Simulation summary

Within LDA, ordered WGe0.25Si1.75 (space group Pmm2) is found to have a volume of 13.4 Å³ per atom.